First-principles data

amorphous Al₂O₃ with 7.2 OH groups/nm², surface O atom (bonded to 3 Al; accepting an H bond from O; 2.9 Å below the adsorbate-free surface's top heavy atom) beside intact adsorbed GeCl4, adsorbate coverage of 0.90 per nm² by r2SCAN ΔSCF on r2SCAN+rVV10 geometries (remark: its lab check passed, but had no case like this; one small patch, and a learned potential made the glass; the surface is metastable, as it has a lower form; a bond of the surface opens) => O 1s core-electron binding energy (CEBE) from the adsorbate-free substrate's vacuum level on a scale anchored to one measured line 536.06 eV, O 1s relative binding energy (substrate line set to zero) 0.03 eV, initial-state part of BE(O 1s) − BE(substrate O 1s) -0.01 eV, relaxation contribution to the O 1s chemical shift with respect to the substrate peak 0.04 eV
amorphous HfO2 with 6.7 OH per nm², surface O atom (bonded to H and Hf, and to Hf of the adsorbate; level with the adsorbate-free surface's top heavy atom; one of 2 alike) beside reacted Hf(NMe2)4 (turned into C8H25HfN4 (with H from the slab, on Hf and O)), coverage 0.84 per nm² by HSE06 ΔSCF on r2SCAN+rVV10 geometries (remark: its lab check passed, but had no case like this; one small patch, and a learned potential made the glass; other products may be lower) => O 1s core-electron binding energy (CEBE) from the adsorbate-free substrate's vacuum level on a scale anchored to one measured line 536.31 eV, O 1s relative binding energy (substrate line set to zero) 1.96 eV
α-cristobalite SiO₂(101) slab with single (Q3) silanols at a coverage of 4.9 nm⁻², surface O atom (bonded to Si, and to Hf of the adsorbate; 0.4 Å below the adsorbate-free surface's top heavy atom) beside the adsorbed product of the step Hf-O-H* + ZrCl4 → Hf-O-ZrCl3* + HCl (earlier: HfCl4 binds at O-H and loses Cl as HCl, then H2O replaces the grafted group's Cl with OH, releasing HCl (three times)), adsorbate coverage of 0.61 per nm² by r2SCAN ΔSCF on r2SCAN+rVV10 geometries (remark: its lab check passed, but had no case like this; the product may have lower forms) => O 1s core-electron binding energy (CEBE) from the adsorbate-free substrate's vacuum level on a scale anchored to one measured line 537.38 eV, O 1s relative binding energy (substrate line set to zero) -0.59 eV, initial-state part of BE(O 1s) − BE(substrate O 1s) 0.02 eV, relaxation contribution to the O 1s chemical shift with respect to the substrate peak -0.61 eV
bare wurtzite ZnO(10-10), surface O atom (bonded to 3 Zn, and to Hf of the adsorbate; 0.1 Å below the adsorbate-free surface's top heavy atom) beside the adsorbed product of the step Hf(NMe2)4 → Hf(NMe2)3* + NMe2*, coverage 0.75 per nm² by PBEsol ΔSCF on r2SCAN+rVV10 geometries (remark: its lab check passed, but had no case like this; the product may have lower forms) => O 1s core-electron binding energy (CEBE) from the adsorbate-free substrate's vacuum level on a scale anchored to one measured line 535.52 eV, O 1s relative binding energy (substrate line set to zero) -0.10 eV
Si(100)-(2×1), with one F on each dimer atom, O atom (in OH; bonded to H, and to Si of the surface; donating an H bond to O) of reacted H2O2 (split into 2 × OH (on Si)), coverage 0.85 per nm² by HSE06 ΔSCF on r2SCAN+rVV10 geometries (remark: other products may be lower) => O 1s core-electron binding energy (CEBE) from the adsorbate-free substrate's vacuum level on a scale anchored to one measured line 537.84 eV